RhSr3Zn3 (C2/m, No. 12); r2SCAN; atomic volume: 27 Å^3/atom
Cs4H4Te2O10·10H2O (P-1, No. 2); r2SCAN; Te 5p orbital occupancy per atom: 1.3; barycentre of the filled part of the Te 5p band referenced to the valence band edge Ev: -4.92 eV; O 2p orbital occupancy per atom: 5.0; barycentre of the filled part of the O 2p band referenced to the valence band edge Ev: -2.53 eV